DFT results

compound  space group  system  method  result
La3Cu3Bi4  I-43d  (411) surface  DFT-r2SCAN  surface energy 0.95 J/m²
Tl2AlTi(AsO4)3  P2_13  -  DFT-HSE06  calculated smallest direct band-gap energy E_g,dir 4.38 eV
Ca2CrRuO6  P2_1/c  -  r2SCAN+U  shear modulus 98 GPa; Young's modulus E 249 GPa
ZnInNS  Pmn21  -  r2SCAN+rVV10  bulk modulus K 108 GPa
KNaBa2Mg2Ga2Se8  P-4  -  TASK  calculated bandgap 3.78 eV
Ca2MgTe3  P2/m  -  G0W0 from r2SCAN (with r2SCAN's spin-orbit coupling added)  calculated direct bandgap E_g,dir (G0W0 with SOC) 3.20 eV; calculated offset of the smallest direct gap above the band gap in G0W0 with SOC 0.00 eV
HfTa2ON4  Cmcm  temperature: 300, grain: 20  Boltzmann equation in the hybrid HSE06  direction-averaged lattice thermal conductivity κ_lat at 300 K from the HSE06 phonon BTE 7.75 W/(m K); lattice thermal conductivity along the least conductive direction at 300 K (BTE, HSE06) 7.19 W/(m K); lattice thermal conductivity anisotropy ratio κ_max/κ_min at 300 K (BTE, HSE06) 1.22; average fractional linewidth Γ/ω at T = 300 K from the HSE06 phonon BTE 2.31 %; proportion of lattice thermal conductivity due to interband phonon tunnelling at 300 K (Boltzmann transport, HSE06) 4.52 %; average lattice thermal conductivity at 300 K for a grain size of 20 nm (HSE06) 3.1 W/(m K)
La2NiOs3  R-3m  -  DFT-r2SCAN  calculated bandgap 0.00 eV